Computed values

| crystal | space group | method | remark | ΔH_mix relative to Hf₃Zr₃FeSe₂ (P31m) and Zr₃Ti₃FeSe₂ (P31m) [meV per atom] |
|---|---|---|---|---|
| ordered Hf₁.₅Zr₃Ti₁.₅FeSe₂ | #157 | AM05 | doubtful: it includes the strain energy of another functional's geometry | 29.32 |